Simulation summary

Formula & Space group & Case & Functional & Electron affinity [eV] \\
\hline
(11-20)-oriented Hg2SeTe surface & P3m1 & d_slab = 4.5 Å & PBE+D3(BJ) & 3.38 \\
(11-20)-oriented Cs4RhCuC4 surface & P-3m1 & d_slab = 8.4 Å & PBEsol & 1.40 \\
carbon (C) & R-3 & (10-11)-oriented surface, hydrogen-terminated film, 13.4 Å thick & PBEsol & 1.03 \\
(11-20)-oriented Cd2SeTe surface & P3m1 & d_slab = 6.7 Å & HSE06@PBE & 3.63 \\